When tricarbonyl(trimethylenemethane)ruthenium adsorbed on a full inhibitor layer of butylamine (bound by BuNH2 → C4H11N*; 1.7 per nm²), less one molecule per cell, on a-Si3N4 slab terminated by NH2 (4.3 nm⁻²) and NH (4.3 nm⁻²) (1.16 nm² surface unit cell) is calculated with transition-state theory on ωB97M-V//r2SCAN+rVV10 (remark: not checked against measurements; one patch of a glass that a learned potential made; the slab has a lower form; with estimated vibrations), the Arrhenius activation energy for molecular desorption (250 °C) is 0.70 eV, the log10(k_des/s⁻¹) for molecular desorption at 150 °C is 9.2, the log10(k_des/s⁻¹) for molecular desorption at 250 °C is 10.8 and the log10(k_des/s⁻¹) for molecular desorption at 350 °C is 11.9. We ran transition-state theory on optB88-vdW//r2SCAN+rVV10 on butylsilane adsorbed on amorphous SiO2 with 4.1 OH per 100 Å² of surface (1.45 nm² surface unit cell) (remark: not checked against measurements; one patch of a glass that a learned potential made; the slab has a lower form) and found that its Arrhenius activation energy for molecular desorption (250 °C) is 0.83 eV, its log10(k_des/s⁻¹) for molecular desorption at 150 °C is 7.4, its log10(k_des/s⁻¹) for molecular desorption at 250 °C is 9.3, its log10(k_des/s⁻¹) for molecular desorption at 350 °C is 10.6 and its log10(k_des/s⁻¹) for molecular desorption at 450 °C is 11.5. We ran transition-state theory on rev-vdW-DF2//r2SCAN+rVV10 on MoCl5 adsorbed on a full inhibitor layer of pivalic acid (bound by tBuCOOH → C5H9O* + O* + ½ H2; 2.6 per nm²) on bare molybdenum(110) (1.54 nm² surface unit cell) (remark: not checked against measurements; it binds more strongly between the inhibitors; the adsorbed precursor is ionized, so this holds only at about one per cell; with estimated vibrations) and found that its Arrhenius activation energy for molecular desorption (400 °C) is 0.67 eV, its log10(k_des/s⁻¹) for molecular desorption at 250 °C is 10.4, its log10(k_des/s⁻¹) for molecular desorption at 400 °C is 11.8 and its log10(k_des/s⁻¹) for molecular desorption at 550 °C is 12.7. We ran transition-state theory on rev-vdW-DF2//r2SCAN+rVV10 on bis(ethylcyclopentadienyl)ruthenium adsorbed on a full inhibitor layer of ethanol (bound by EtOH + OH* → C2H5O* + H2O; 4.1 per nm²), less one molecule per cell, on amorphous TiO2 with 4.1 OH per 100 Å² of surface (1.46 nm² surface unit cell) (remark: not checked against measurements; one patch of a glass that a learned potential made; with estimated vibrations) and found that its Arrhenius activation energy for molecular desorption (250 °C) is 0.56 eV, its log10(k_des/s⁻¹) for molecular desorption at 150 °C is 11.5 and its log10(k_des/s⁻¹) for molecular desorption at 250 °C is 12.8. We ran transition-state theory on r2SCAN+rVV10 on aniline adsorbed on HfO2(-111) (monoclinic, hydroxylated, terminal OH 2.3/nm², bridging OH 2.3/nm²) (1.31 nm² surface unit cell) (remark: not checked against measurements) and found that its Arrhenius activation energy for molecular desorption (250 °C) is 1.57 eV, its log10 of the desorption prefactor of the molecularly adsorbed species in s⁻¹ at 250 °C is 18.1, its log10(k_des/s⁻¹) for molecular desorption at 150 °C is -0.6, its log10(k_des/s⁻¹) for molecular desorption at 250 °C is 3.0, its log10(k_des/s⁻¹) for molecular desorption at 350 °C is 5.4 and its log10(k_des/s⁻¹) for molecular desorption at 450 °C is 7.1. We ran transition-state theory on HSE06-D3(BJ)//r2SCAN+rVV10 on MoO2Cl2 adsorbed on a full inhibitor layer of 1,3-diisopropylimidazol-2-ylidene (bound by IiPr → IiPr*; 0.9 per nm²) on amorphous Al2O3 with 7.2 OH per 100 Å² of surface (1.11 nm² surface unit cell) (remark: not checked against measurements; one patch of a glass that a learned potential made; the slab has a lower form; with estimated vibrations) and found that its Arrhenius activation energy for molecular desorption (400 °C) is 1.86 eV, its log10(k_des/s⁻¹) for molecular desorption at 250 °C is -0.5, its log10(k_des/s⁻¹) for molecular desorption at 400 °C is 3.5 and its log10(k_des/s⁻¹) for molecular desorption at 550 °C is 6.0. We ran transition-state theory on r2SCAN+rVV10 on tris(dimethylamino)silane adsorbed on a full inhibitor layer of butanethiol (bound by BuSH → C4H9* + S* + ½ H2; 2.7 per nm²) on bare tungsten(110) (1.48 nm² surface unit cell) (remark: not checked against measurements; with estimated vibrations) and found that its Arrhenius activation energy for molecular desorption (250 °C) is 0.76 eV, its log10 of the desorption prefactor of the molecularly adsorbed species in s⁻¹ at 250 °C is 18.3, its log10(k_des/s⁻¹) for molecular desorption at 150 °C is 9.3, its log10(k_des/s⁻¹) for molecular desorption at 250 °C is 11.0 and its log10(k_des/s⁻¹) for molecular desorption at 350 °C is 12.2. We ran transition-state theory on rev-vdW-DF2//r2SCAN+rVV10 on (dimethylamino)trimethylsilane adsorbed on Ru(0001)-(1×1)-H with H in fcc sites (1.01 nm² surface unit cell) (remark: not checked against measurements; another reaction may be faster) and found that its Arrhenius activation energy for molecular desorption (250 °C) is 0.51 eV, its log10(k_des/s⁻¹) for molecular desorption at 150 °C is 10.8, its log10(k_des/s⁻¹) for molecular desorption at 250 °C is 11.9 and its log10(k_des/s⁻¹) for molecular desorption at 350 °C is 12.7. When tetraisopropoxohafnium adsorbed on a full inhibitor layer of acetylacetone (enol) (bound by Hacac → C5H7O2* + ½ H2; 2.7 per nm²), less one molecule per cell, on bare Cu(111) (1.48 nm² cell) is calculated with transition-state theory on optB88-vdW//r2SCAN+rVV10 (remark: not checked against measurements; with estimated vibrations), the Arrhenius activation energy for molecular desorption (250 °C) is 1.20 eV, the log10(k_des/s⁻¹) for molecular desorption at 150 °C is 6.7, the log10(k_des/s⁻¹) for molecular desorption at 250 °C is 9.5 and the log10(k_des/s⁻¹) for molecular desorption at 350 °C is 11.3. We ran transition-state theory on HSE06-D3(BJ)//r2SCAN+rVV10 on aniline adsorbed on amorphous Ta2O5 with 4.7 OH per 100 Å² of surface (1.27 nm² surface unit cell) (remark: not checked against measurements; one patch of a glass that a learned potential made; the slab has a lower form) and found that its Arrhenius activation energy for molecular desorption (250 °C) is 1.49 eV, its log10(k_des/s⁻¹) for molecular desorption at 150 °C is 0.3, its log10(k_des/s⁻¹) for molecular desorption at 250 °C is 3.7, its log10(k_des/s⁻¹) for molecular desorption at 350 °C is 6.0 and its log10(k_des/s⁻¹) for molecular desorption at 450 °C is 7.6. When RuO4 adsorbed on clean (100) surface of TiN (1.16 nm² surface unit cell) is calculated with transition-state theory on r2SCAN+rVV10 (remark: not checked against measurements; the adsorbed molecule has a nearly broken bond), the Arrhenius activation energy for molecular desorption (250 °C) is 8.67 eV, the log10 of the desorption prefactor of the molecularly adsorbed species in s⁻¹ at 250 °C is 17.5, the log10(k_des/s⁻¹) for molecular desorption at 150 °C is -85.8, the log10(k_des/s⁻¹) for molecular desorption at 250 °C is -66.1, the log10(k_des/s⁻¹) for molecular desorption at 350 °C is -52.7 and the log10(k_des/s⁻¹) for molecular desorption at 450 °C is -43.0.